Calculated properties

Calculations on orthorhombic BaBiO2I (Cmcm) with HSE06+D3 yield a calculated least direct gap of 4.31 eV, a density of 7.03 g/cm³ and an energy above competing phases of -89 meV/atom.
With r²SCAN, we obtain for tetragonal Be2GeO4 (I-42d) a shear modulus of 108 GPa and a Young's modulus of 270 GPa.
With HSE06, we obtain for cubic KBaTlGe (F-43m) a calculated band gap of 0.00 eV.
Calculations on monoclinic Zn2P2O7 (C2) with HSE06 yield an energy of formation of -2.10 eV/atom. When Zn2P2O7 (C2/c) is measured, the formation enthalpy is -600 kcal/mol (single crystal, 298.15 K).
With Boltzmann equation in r²SCAN, we obtain for tetragonal Sc2IrO6 (P4_2/mnm) (remark: without scattering by spins) a ratio of the best direction's lattice thermal conductivity to the worst's at 300 K by the Boltzmann equation in r2SCAN of 1.06, a lattice thermal conductivity in its worst direction at 300 K by the Boltzmann equation in r2SCAN of 13.27 W/(m K) and a mean lattice thermal conductivity in r2SCAN at 300 K of 13.55 W/(m K).
With r²SCAN, we obtain for trigonal Mg4Ti2O3N3 (P-3m1) a width of the hyperbolic range of photon energy of 0.69 eV, a chroma C* of 8, a lightness L* of 49, a redness a* of 3, a yellowness b* of 7 and a least plasma energy over polarisations of 0.02 eV.
Calculations on cubic Li5Mn3As4 (P-43m) with r²SCAN yield a bulk modulus of 49 GPa.
Calculations on Ag5Br2Cl4 (R-3m) with rev-vdW-DF2 yield a density of 5.12 g/cm³, an energy above competing phases of 32 meV/atom and a states at Fermi level of 0.88 per eV per atom.
Calculations on orthorhombic NaCu2AsS4 (Pmn2_1) with r²SCAN yield a shear modulus of 20 GPa and a Young's modulus of 54 GPa.
With r²SCAN+rVV10, we obtain for orthorhombic ZrTi2O (Cmmm) an energy of formation of -1.59 eV/atom.
Calculations on the (102) surface of aragonite CaCO3 (Pnma) with r²SCAN yield a surface energy of 0.56 J/m2. When CaCO3 (R-3c) is measured, the surface energy is 0.23 J/m² (single crystal, 298 K).
Calculations on monoclinic Li2TiS3 (C2/m) with r²SCAN yield a volume of 16.4 Å³/atom.
Calculations on tetragonal MgHgZn2S4 (I-42m) with HSE06 yield a calculated least direct gap of 2.69 eV.
Calculations on orthorhombic GaAl2BO6 (Pna2_1) (gap: G0W0) with r²SCAN with the gap of G0W0@r²SCAN, with independent particles yield a highest principal long-wave refractive index of 1.70 and an energy of the single oscillator that stands for its dispersion of 15.8 eV.
With AMSET, without screening, in r²SCAN with spin-orbit coupling, we obtain for Ge2SeS (Pmc21) (temperature: 600, carriers: holes, doping: 19) a mobility of holes at 600 K by AMSET of 9 cm²/(V s), a Seebeck coefficient with 10¹⁹ holes per cm³ at 600 K by AMSET of 468 μV/K and a peak power factor with holes at 600 K by AMSET of 14.7 μW/(cm K²).
With r²SCAN, we obtain for tetragonal PtCu4 (I4/m) a calculated band gap of 0.00 eV.